Compound; Case; Theory; Remark; Result
gaseous Pd(hfac)2; name: bis(hexafluoroacetylacetonato)palladium; PBE0-D3(BJ)//ωB97X-D3(BJ); "not checked against measurements; an electronic state is unsure"; vertical first electron affinity 1.93 eV
*CHC(O)CF2O → *CHC(O)CFO + *F over Cu(111); -; rev-vdW-DF2; not checked against measurements; reaction energy relative to isolated adsorbed species, without coadsorbate interactions -0.45 eV
Pca2₁ HfO2 with 6.25% Cr on cation sites, compensated by vacancies on 1.56% of O sites; fully relaxed (zero stress), one Hf30Cr2O63 SQS realization, single ferroelectric domain, Voigt axes 1 ∥ long lattice vector and 3 ∥ P counted from fluorite; r²SCAN+rVV10; -; "clamped-ion piezoelectric stress constant e33 0.60 C/m2; internal-relaxation part of the piezoelectric stress coefficient e33 -2.06 C/m2; clamped-ion elastic stiffness C33 448 GPa"
gaseous SeHEt⁺; doublet, cation of: ethylhydridoselenium; ωB97X-D3(BJ); -; "distance from central Se to ligand H 1.476 Å; distance from central Se to ligand C 1.936 Å; ∠C–Se–H 97 degrees"